{"formula": "Y8GaSe4S3", "sg": "R-3m", "xc": "r2SCAN meta-GGA", "colour CIELAB (L*)": 65, "colour CIELAB (a*)": 5, "colour CIELAB (b*)": 16, "colour CIELAB (C*)": 17}
{"formula": "CeRuSiH", "sg": "P4/nmm", "xc": "r2SCAN meta-GGA", "density [g/cm³]": 6.93}